loss of one H atom from adsorbed HCOO to the Rh(111) surface, leaving CO2* and H* by RPBE//rev-vdW-DF2 => activation barrier from the adsorbed reactant 1.02 eV
the reaction CH3OH* → CH3* + OH* on Al/Co-terminated CoAl(110) by r2SCAN+rVV10//rev-vdW-DF2 (remark: the same calculation in rev-vdW-DF2 missed its lab check; the energy of spin polarization is rev-vdW-DF2's; the program warned about an electronic state; the slab's lower magnetic state isn't used) => activation barrier from the adsorbed reactant 1.24 eV, energy of the transition state relative to the gas-phase reactant 0.60 eV
the reaction SiH2F* → SiH2* + F* on Si/Ti-terminated C54-TiSi2(131) (axes a < b < c) by r2SCAN+rVV10//rev-vdW-DF2 (remark: the same calculation in rev-vdW-DF2 missed its lab check) => activation barrier from the adsorbed reactant 0.09 eV
CHNH2* dissociation into NH2* and CH* on the Al/Sc-terminated Al3Sc(111) surface by optB88-vdW//rev-vdW-DF2 (remark: the same calculation in rev-vdW-DF2 missed its lab check) => activation barrier from the adsorbed reactant 1.00 eV
loss of one H atom from adsorbed CH3CH2OH to the Ru(0001) surface, leaving CH3CH2O* and H* by optB88-vdW//rev-vdW-DF2 (remark: the same calculation in rev-vdW-DF2 missed its lab check) => activation barrier from the adsorbed reactant 0.77 eV, energy of the transition state relative to the gas-phase reactant -0.11 eV
the reaction MoO2* → MoO* + O* on Mo/Si-terminated tetragonal MoSi2(110) by optB88-vdW//rev-vdW-DF2 (remark: the same calculation in rev-vdW-DF2 missed its lab check) => activation barrier from the adsorbed reactant 1.40 eV
CH2CHC* → CHCHC* + H* on the Al-terminated Al3Ti(110) surface by r2SCAN+rVV10//rev-vdW-DF2 (remark: the same calculation in rev-vdW-DF2 missed its lab check) => activation barrier from the adsorbed reactant 1.38 eV
loss of one N atom from adsorbed NHN to the Ir(211) surface, leaving NH* and N* by rev-vdW-DF2 (remark: this method missed its lab check) => activation barrier from the adsorbed reactant 0.59 eV
reaction Ti(CH3CH(CH3)O)4(NH2)* → Ti(CH3CH(CH3)O)4* + NH2* on N/Ti-terminated TiN(100) by RPBE//rev-vdW-DF2 => activation barrier from the adsorbed reactant 0.93 eV
CH2CC* → CHCC* + H* on Co/Si-terminated CoSi(100) by RPBE//rev-vdW-DF2 => activation barrier from the adsorbed reactant 0.99 eV
reaction AlH(iPr-amd)* → Al(iPr-amd)* + H* on Cu(111), iPr-amd: N,N'-diisopropylacetamidinate by optB88-vdW//rev-vdW-DF2 (remark: the same calculation in rev-vdW-DF2 missed its lab check) => activation barrier from the adsorbed reactant 0.14 eV
the reaction Al(N(CH3)2)2(EtCp)* → Al(N(CH3)2)2* + (EtCp)* on Al/Ir-terminated IrAl(110) by optB88-vdW//rev-vdW-DF2 (remark: the same calculation in rev-vdW-DF2 missed its lab check) => activation barrier from the adsorbed reactant 0.62 eV, energy of the transition state relative to the gas-phase reactant -2.74 eV
rearrangement of surface-bound C6 from its cyclic to its open-chain isomer on the Si-terminated (10-12) facet of NbSi2, chain-C6: a chain of bare carbon atoms, ring-C6: a ring of bare carbon atoms by r2SCAN+rVV10//rev-vdW-DF2 (remark: the same calculation in rev-vdW-DF2 missed its lab check; the surface itself rearranges) => activation barrier from the adsorbed reactant 0.47 eV
surface reaction MoF2_ads → MoF_ads + F_ads on Mo(110) with 3.6 × 10¹⁴ cm⁻² of preadsorbed F, supercell area of 1.12 nm² by RPBE//rev-vdW-DF2 => activation barrier from the adsorbed reactant 1.00 eV, reverse activation barrier from the separately adsorbed products 0.96 eV, energy of the transition state less that on the clean surface, both relative to the gas 0.17 eV
reaction Ti(CH3C(CH2)CH3)(N(CH3)2)2Cl* → Ti(N(CH3)2)2Cl* + CH3C(CH2)CH3* on Al-terminated γ-TiAl(110) by r2SCAN+rVV10//rev-vdW-DF2 (remark: the same calculation in rev-vdW-DF2 missed its lab check; the program warned about an electronic state; the slab's lower magnetic state isn't used) => activation barrier from the adsorbed reactant 0.65 eV
CH3CNCH3* → CH3CNCH2* + H* on Al/Rh-terminated RhAl(110) by optB88-vdW//rev-vdW-DF2 (remark: the same calculation in rev-vdW-DF2 missed its lab check) => activation barrier from the adsorbed reactant 1.34 eV
Al(CH3)3Br* → Al(CH3)3* + Br* on the Al-terminated Al3Ta(110) surface by RPBE//rev-vdW-DF2 (remark: only an estimate, as no saddle converged) => activation barrier from the adsorbed reactant 0.20 eV
the reaction BHCl* → BCl* + H* on Co(0001) by optB88-vdW//rev-vdW-DF2 (remark: the same calculation in rev-vdW-DF2 missed its lab check) => activation barrier from the adsorbed reactant 0.06 eV
the reaction NiCp2* → Ni(cyclo[CCHCHCHCH])(Cp)* + H* on Ni-terminated δ-Ni2Si(100) (axes b < a < c) by rev-vdW-DF2 (remark: this method missed its lab check) => activation barrier from the adsorbed reactant 0.97 eV, energy of the transition state relative to the gas-phase reactant -0.77 eV
the reaction CH2NH* → CHNH* + H* on Al-terminated RuAl(100) by optB88-vdW//rev-vdW-DF2 (remark: the same calculation in rev-vdW-DF2 missed its lab check) => activation barrier from the adsorbed reactant 0.61 eV, energy of the transition state relative to the gas-phase reactant -1.21 eV
loss of one H atom from adsorbed CH2CHC(O)CHCHCHC to the Ni(111) surface, leaving CH2CHC(O)CHCCHC* and H* by r2SCAN+rVV10//rev-vdW-DF2 (remark: the same calculation in rev-vdW-DF2 missed its lab check; close to its periodic image, so may depend on the cell's size) => activation barrier from the adsorbed reactant 0.82 eV
CH3I* → CH3* + I* on the N-terminated ε-TaN(10-11) surface by RPBE//rev-vdW-DF2 => activation barrier from the adsorbed reactant 0.59 eV, energy of the transition state relative to the gas-phase reactant -0.19 eV
the reaction WO(Cp)* → WO* + (Cp)* on W(110) by optB88-vdW//rev-vdW-DF2 (remark: the same calculation in rev-vdW-DF2 missed its lab check) => activation barrier from the adsorbed reactant 1.03 eV
AlH2(CH3)* → AlH(CH3)* + H* on Al/Ni-terminated NiAl(110) by r2SCAN+rVV10//rev-vdW-DF2 (remark: the same calculation in rev-vdW-DF2 missed its lab check; the top lies below the separated reactants or products) => activation barrier from the adsorbed reactant -0.04 eV, energy of the transition state relative to the gas-phase reactant -2.60 eV